At the RPBE//r²SCAN+rVV10 level, the etch step (*N)2(*NH)SiF + HCl(g) → (*N)2SiClF···*NH2 (HCl adding across the Si-N back bond (to *NH)) on β-Si3N4(0001) with 6.0 OH and 6.0 NH per nm² (1.50 nm² cell) (remark: not checked against measurements; the surface is metastable, as it has a lower form) shows an E$_{ads}$ = E(surface + reactant) − E(surface) − E(reactant) of -0.04 eV.
According to DD-RSH-CAM, a Li-for-Hf substitution in ordered Hf$_{0.5}$Zr$_{0.5}$O$_2$ in P-1 (atomically ordered alloy) has a nearest-neighbour Li–O distance, charge state +1 of 1.90 angstrom, an off-center distance of the Li dopant, charge state +1 of 0.77 angstrom, a nearest-neighbour Li–O distance, charge state 0 of 1.91 angstrom, an off-center distance of the Li dopant, charge state 0 of 0.58 angstrom, a nearest-neighbour Li–O distance, charge state -3 of 1.94 angstrom and an off-center distance of the Li dopant, charge state -3 of 0.24 angstrom.
At the G0W0@ωB97X-D3(BJ)//ωB97X-D3(BJ) level, gaseous GaH(OH)2 (name: hydridodihydroxogallium) (remark: not checked against measurements) shows a BE of occupied level 8 (levels counted from the highest, degeneracies grouped) of 26.6 eV, a BE of occupied level 9 (levels counted from the highest, degeneracies grouped) of 27.0 eV and a BE of occupied level 10 (levels counted from the highest, degeneracies grouped) of 30.7 eV.
According to LC-ωPBE-D3(BJ)/SMD//B3LYP-D4, HF/H$_3$PO$_4$-induced Si–N scission in Si(CH$_3$)(NH$_2$)$_2$-NHSiH$_3$ (a cluster mimicking SiCN) in aqueous medium (3 extra explicit H2O, [preassociated etchant] = 1 M, associative mechanism) (remark: this method missed its lab check; in ωB97M-V/SMD it lies below a neighboring minimum, so is no barrier from that side) has a G(TS2) − G(separated reactants) for H transfer at 25 °C of -48.4 kJ mol⁻¹.
At the TASK level, a V_O–N pair near the HfO$_2$/GaN(0001) heterointerface (0.8 Å deep in a-HfO$_2$ on Ga-face GaN (0001), interface 1) (remark: one site in one model; a metastable level in HSE06; includes a wider rearrangement of the stack; the same calculation in HSE06 missed its lab check) shows an ε(+1/0) − E$_{VBM}$, GaN of 0.91 eV and an ε(0/-1) − E$_{VBM}$, GaN of 0.50 eV.
According to r²SCAN with semicore states, a Zn atom (bonded to 3 O at 1.87 to 1.90 Å) in non-crystalline In–Ga–Zn oxide with [In]:[Ga]:[Zn] = 3:1:1 (pristine structure from quench run 5) (remark: such values missed their lab check; a learned potential made the glass) has a ⁶⁷Zn C_Q of 55.9 MHz.
According to HSE06 on r²SCAN geometries, Na interstitial at the Lomer dislocation in Ge in Fd-3m (Burgers vector 1/2⟨110⟩, line along ⟨110⟩, glide plane (001), core structure: 5/7 ring, one defect per 16.1 Å of line) (remark: the same calculation in r2SCAN missed its lab check in Si; an electronic state is unsure; the crystal between the cell's cores is strongly sheared) has a dislocation binding energy of the defect with charge +1, positive if attractive of 1.30 eV.
At the r²SCAN on r²SCAN+rVV10 geometries level, the reaction Na-O + HF → Na-F + H-O of one molecule with one Na-O bond in a-Na$_2$Si$_2$O$_5$ (at one 2.39 Å bond picked as typical, with the attacked Na bonded to 4 O, and the leaving O to 1 Si and 5 Na at angles of 80°, 81°, 105°, 117° and 155° to the bond) (remark: the same calculation in r2SCAN+rVV10 missed its lab check on reaction energies; a learned potential made the glass; other bonds change too; the search is unsure in glasses with a metal; the molecule falls apart with no barrier) shows a product-state energy with the free molecule plus empty glass as the zero of energy (negative = more stable) of -0.88 eV.
According to r²SCAN+rVV10, the etch step (*O)2SiF2 + HCl(g) + NH3(g) → (*O)SiClF2 + *OH + NH3(g) (HCl breaking the Si-O back bond, with NH3 as the proton's relay) on α-quartz SiO2(0001) with 9.7 geminal silanols per nm² (1.44 nm² cell) (remark: the saddle covers only a later part of the step) has a ZPE correction to the transition-state energy relative to the separated reactants of 0.22 eV.
According to r2SCAN meta-GGA, Mn at the [1-10] Σ11 (332) symmetric tilt grain boundary in bcc Mo (1 solute atom per 0.93 nm²) (remark: not checked against measurements) has a segregation energy to the free surface, referenced to a substitutional solute in bulk Mo, most favourable site on either fracture surface (negative favours segregation) of -0.95 eV.
At the G0W0@ωB97X-D3(BJ)//ωB97X-D3(BJ) level, gaseous Te(NMe2)2 (name: bis(dimethylamido)tellurium) (remark: not checked against measurements) shows a BE of occupied level 14 (levels counted from the highest, degeneracies grouped) of 18.3 eV, a BE of occupied level 15 (levels counted from the highest, degeneracies grouped) of 20.1 eV, a BE of occupied level 16 (levels counted from the highest, degeneracies grouped) of 21.3 eV, a BE of occupied level 17 (levels counted from the highest, degeneracies grouped) of 22.9 eV and a BE of occupied level 18 (levels counted from the highest, degeneracies grouped) of 27.6 eV.
At the r²SCAN+rVV10 on rev-vdW-DF2 geometries level, an ordered monolayer of the thiol C6HF5S (R-SH → RS* + H*, R = pentafluorophenyl, H* on a surface anion) on bare m-HfO$_2$(001) surface (remark: not checked against measurements; the surface may rebuild to a lower form; a small difference, which magnifies errors; at one density or more, includes a rearrangement of the surface; at one density or more, the reference surface relaxed to a lower form) shows a ΔE per added molecule (1.90 → 2.53 molecules/nm², ΔE < 0 favorable) of -2.1 eV.
According to optB88-vdW//rev-vdW-DF2, HCOO* on Ir(111) with C5H5 preadsorbed at 1.9 nm⁻² (A = 1.61 nm²) (remark: the same calculation in rev-vdW-DF2 missed its lab check on clean surfaces; the layer has a lower arrangement that the search missed) has an E$_{form}$ (ref. H$_2$O(g), CH$_4$(g), H$_2$(g)) of 1.01 eV.
According to ωB97X-D3(BJ), the transition state for the gas-phase ligand-exchange reaction Ti(CH$_3$)Cl$_3$ + SiH(CH$_3$)$_3$ → TiHCl$_3$ + Si(CH$_3$)$_4$ (along the singlet reaction coordinate) has an interatomic distance R(Ti-C) of the cleaving bond of 2.22 angstrom, a Mayer bond order for the Ti-C bond being cleaved of 0.72, an interatomic distance R(Si-H) of the cleaving bond of 1.68 angstrom, a Mayer bond order for the Si-H bond being cleaved of 0.35, a Ti-H distance (forming bond) of 1.69 angstrom and a Mayer bond order of the incipient Ti···H bond of 0.55.
At the rev-vdW-DF2 level, the splitting of surface-bound AlCl₃ into surface-bound AlCl₂ and Cl on the Al/Co-terminated (110) face of CoAl already carrying 6.6 CO adsorbates per square nanometer (0.91 nm² cell) (remark: this method missed its lab check on clean surfaces' barriers; the layer rearranges into a higher form than its reference, and a lower one may exist; the saddle has no imaginary mode on a rigid slab) shows a barrier height from the adsorbed reactant to the transition state of 1.13 eV.
According to PW6B95-D3(BJ)//ωB97X-D3(BJ), the reactant complex of the gas-phase ligand exchange BBr3 + Al(C2H5)3 → BBr2CH2CH3 + Al(C2H5)2Br (singlet) (remark: not checked against measurements) has an enthalpy at 298 K with respect to the infinitely separated reactants of -27.3 kJ mol⁻¹.
According to rev-vdW-DF2 on r²SCAN+rVV10 geometries, the reaction In-O + NH3 → In-NH2 + H-O of one molecule with one In-O bond in a-InGaZnO$_4$ (bond length 2.13 Å (representative site), attacked In bonded to 5 O, leaving O bonded to 1 Ga, 2 Zn and 1 In, angles to the bond 110°, 114° and 116°) (remark: barely checked against measurements; a learned potential made the glass; other bonds change too; probably about 0.2 eV too low, to judge by coupled cluster on molecules; the search is unsure in glasses with a metal; includes the molecule's move from another atom, where it may react more easily) has an activation energy relative to the molecule's lowest-energy state next to the bond of 2.12 eV.
At the HSE06 hybrid DFT level, a Hf-for-Ga substitution in zincblende GaAs in F-43m (charge 0, spin 1/2, about D2 symmetry, nucleus: Ga with 4 As at 2.44 to 2.45 Å, 8.04 Å from the atom with the most spin, mean of 4 alike) shows a site spin magnetisation (Voronoi-cell integration) of 0.002 electrons.
At the HSE06+rVV10 on r²SCAN+rVV10 geometries level, one Y atom on suspended single-layer 1H-MoTe$_2$ containing one Mo vacancy (landing site, 62 atoms in the sheet supercell) shows a highest occupied eigenvalue aligned to the electrostatic vacuum potential on the atom's side of -4.45 eV and an energy of the lowest unoccupied state referenced to the atom-side vacuum level of -3.63 eV.
According to transition-state theory on HSE06-D3(BJ)//r²SCAN+rVV10, the etch step (*Si)3Si(CH3) + HCl(g) → (*Si)2SiCl(CH3) + *SiH (HCl breaking the Si-Si back bond) on (111) surface of silicon with every outermost atom terminated by a single hydrogen atom (in-plane cell area of 1.15 nm²) (remark: r2SCAN+rVV10 missed its lab check on barriers; a lower path may exist) has a common logarithm of the rate in s⁻¹ per empty site for crossing the barrier from the gas at 1 Torr and 25 °C of -26.6, a common logarithm of the rate in s⁻¹ per empty site for crossing the barrier from the gas at 1 Torr and 250 °C of -13.9, a common logarithm of the rate in s⁻¹ per empty site for crossing the barrier from the gas at 1 Torr and 600 °C of -7.0, a base-10 logarithm of the first-order rate constant in s⁻¹ for reaction of the adsorbed reactant at 25 °C of -20.6 and a base-10 logarithm of the first-order rate constant in s⁻¹ for reaction of the adsorbed reactant at 250 °C of -6.8.
At the DFT (PBEsol) level, an ordered alloy with Pb on 1 of 16 Ru sites in Ru in P63/mmc (neutral Ru15Pb cell of symmetry P-6m2, in tension along [0001], other stresses relaxed) (remark: not checked against measurements; earlier instabilities weren't tested; the pure host has one before its peak) shows a theoretical tensile strength, taken at the first true-stress peak of 31.4 GPa, an engineering tensile strain at peak stress of 12.5 % and an ideal tensile strength change (σ$_{alloy}$ − σ$_{host}$)/σ$_{host}$ of -34.1 %.
According to rev-vdW-DF2, isolated Sb adatom on an unsupported GaSe monolayer (remark: such values missed their lab check) has a (2+/1+) level relative to the valence band maximum of -0.65 eV, a (2+/1+) level's depth below the conduction band minimum of 2.51 eV, an absolute (+2/+1) transition level (vacuum level = 0) of -6.66 eV, a (1+/0) level relative to the valence band maximum of 0.86 eV, a donor ionization energy (1+/0) of 1.00 eV and an absolute (+1/0) transition level (vacuum level = 0) of -5.16 eV.
According to r2SCAN meta-GGA, an O atom (bonded to 2 In and 2 Zn; 3.28 Å from the defect) at an O vacancy (charge +2; the missing O was bonded to 3 In and 1 Zn; nearest metals In at 2.2 Å, In at 2.4 Å, In at 2.4 Å, Zn at 2.9 Å and Ga at 3.5 Å) in non-crystalline In–Ga–Zn oxide with [In]:[Ga]:[Zn] = 2:1:1 (remark: not checked against measurements; a learned potential made the glass; includes a lasting rearrangement of the glass; without the cell's charged background, about 0.2 eV higher per unit of positive charge; with the core hole its sign may differ) has an initial-state ΔBE(O 1s) vs. the O mean in the defect-free film of -0.27 eV and a defect-induced initial-state shift in the O 1s binding energy of the same atom of 0.19 eV.
At the HSE06 on r²SCAN geometries level, an O atom (bonded to 1 Ga and 2 Zn; 3.65 Å from the defect) at interstitial H (charge -1; as a hydroxyl; nearest metals Zn at 2.5 Å, Ga at 2.6 Å, Ga at 2.6 Å, Zn at 2.7 Å and Zn at 2.9 Å) in a-GaZnO (Ga:Zn = 1:1) (remark: such values missed their lab check; a learned potential made the glass; metals trap two of the electrons) shows a ¹⁷O NMR quadrupolar coupling parameter C_Q of 5.45 MHz.
At the B3LYP-D4/C-PCM level, the third intermediate in the aqueous cleavage of the Si-N bond of Si(CH3)(NH2)2-NHSiH3 (a cluster model of SiCN) by two HF (3 further explicit waters, etchant at 1 mol/L, its parts already together, associative path; at this point: adduct) shows a distance between the central Si and the leaving N of 1.832 angstrom.
At the PBE0-D3(BJ)/SMD//B3LYP-D4 level, the aqueous cleavage of the Cd-Se bond of Cd(OH)(H2O)2-SeH (a cluster model of CdSe) by HF (3 further explicit waters, etchant at 1 mol/L, a path on which the metal first binds the new group) (remark: this method missed its lab check; the metal has fewer neighbors than in many solids, so may react far more easily than its film; the metal may hold too few waters; ωB97M-V's barriers on metals are below measured ones) shows an effective activation Gibbs energy at 25 °C (maximum rise above the lowest preceding minimum, reactants included) of 76.3 kJ mol⁻¹ and a common logarithm of the transition-state theory (TST) rate per bond per second in 1 molar etchant at 25 °C of -0.6.
At the HSE06 hybrid DFT level, Cl_O in the Ru(0001)/a-HfO$_2$/Ru(0001) stack (in a-HfO$_2$, 8.6 Å from the outermost atomic plane of the electrode at interface 1, coordinated by 3 Hf, 10.5×10¹³ cm⁻²) (remark: one site in one model; the charge is unsure; run without spin) shows a charge state q(E$_F$ = E$_F$,electrode) of 1 e.
At the HSE06 hybrid DFT level, N_O near the SiO$_2$/Al$_{0.25}$Ga$_{0.75}$N polar-face interfaces (amorphous SiO$_2$ on Al$_{0.25}$Ga$_{0.75}$N(000-1) (N face), interface no. 2, 1.2 Å from the interface into the SiO$_2$, site with 2 Si nearest neighbours) (remark: one site in one model; a metastable level; this method missed its lab check) shows a trap energy E$_T$ − E$_v$ in Al$_{0.25}$Ga$_{0.75}$N band-edge reference, vertical transition 0 → -1 of 2.68 eV, a relaxation energy after the vertical transition from charge 0 to -1 of 0.85 eV, a trap energy E$_T$ − E$_v$ in Al$_{0.25}$Ga$_{0.75}$N band-edge reference, vertical transition -1 → 0 of 1.03 eV, a relaxation energy after the vertical transition from charge -1 to 0 of 0.81 eV and a mass-weighted atomic displacement on charge capture or emission, ΔQ (0/-1) of 2.0 amu^½ Å.
According to r2SCAN meta-GGA, Co in place of Al at the Σ = 9 (221) symmetric tilt grain boundary (tilt axis [1-10]) in CsCl-type NiAl (1 solute atom per 0.74 nm²) (remark: not checked against measurements; the cut leaves faces that lie above the crystal's plain ones) has a Rice-Wang embrittlement energy per solute atom, signed negative for embrittlers and positive for cohesion enhancers, solute at its lowest-energy site on either fracture surface of -0.04 eV, a ΔW$_{sep}$ (solute at its lowest-energy fracture-surface site) of -0.01 J m-2 and a fracture-surface segregation energy, lowest over the sites of both surfaces, relative to substitutional solute in bulk NiAl (negative = attractive) of -0.25 eV.
According to r²SCAN ΔSCF, an O atom (neighbours Ga at 1.89 Å (which has 4 O), Zn at 2.00 Å (4 O), In at 2.15 Å (5 O), Zn at 2.16 Å (3 O); 2.4 Å from the defect) at an O vacancy (charge 0; the missing O was bonded to 1 Ga and 3 Zn; nearest metals Zn at 1.5 Å, Ga at 2.2 Å, Zn at 2.4 Å, Zn at 2.6 Å and Ga at 3.1 Å) in non-crystalline In–Ga–Zn oxide with [In]:[Ga]:[Zn] = 1:3:6 (remark: not checked against measurements; a learned potential made the glass; it may ionize in a larger cell) has a XPS chemical shift ΔE$_b$ of the O 1s level relative to its mean in the defect-free film of 0.11 eV.
According to r2SCAN meta-GGA, an O atom (bonded to 1 In, 1 Ga and 1 Zn; 3.94 Å from the defect) at an O vacancy holding one H (charge -1; as H on metal; the missing O was bonded to 3 In; nearest metals In at 1.9 Å, In at 2.0 Å, In at 2.4 Å, In at 3.0 Å and Ga at 3.5 Å) in amorphous In-Ga-Zn oxide (In:Ga:Zn = 3:2:1) (remark: such values missed their lab check; a learned potential made the glass; metals trap two of the electrons, and in HSE06 such forms are almost never as stable as charge +1) has a ¹⁷O NMR quadrupolar coupling parameter C_Q of 4.58 MHz and an EFG asymmetry parameter η of 0.26.
At the DFT (PBEsol) level, a 3-atom Bi cluster on bare RuO2(110) (unreacted with the surface) (remark: the same calculation in r2SCAN+rVV10 missed its lab check; the slab's magnetism may be an artefact) shows an energy of the heaped or upright form relative to the flat-lying form of 1.22 eV.